DFT results

| Crystal | Symmetry | Case | Theory | Onset of strong absorption (10 per μm) [eV] | Reflectance at 589 nm [%] | Refractive index at 589 nm | Extinction coefficient at 589 nm | Refractive index at 193 nm | Extinction coefficient at 193 nm | experiment |
|---|---|---|---|---|---|---|---|---|---|---|
| PtZr2S3Se3 | R3 | on the lattice of HfZr2S3Se3 | HSE06+D3(BJ) | 2.004 | 42.84 | 4.562 | 0.995 | 1.727 | 1.742 | - |
| wurtzstannite SnZnCu₂S₄ | - | - | hybrid DFT (HSE06) | 2.984 | 20.52 | 2.645 | 0.164 | 2.510 | 1.322 | SnZnCu2S4 (I-4): refractive index 2.817 (at 590.4 nm, 300 K, spectroscopic ellipsometry) |
| WCa₂SrN₄ | No. 31 | - | mBJ | 4.256 | 14.40 | 2.223 | 0.000 | 2.251 | 0.927 | - |
| Mg₂SiO₄ | No. 164 | - | TPSSh | 7.151 | 5.740 | 1.630 | 0.000 | 1.869 | 0.028 | Mg2SiO4 (forsterite): refractive index 1.67 (at 589 nm, single value for birefringent crystal) |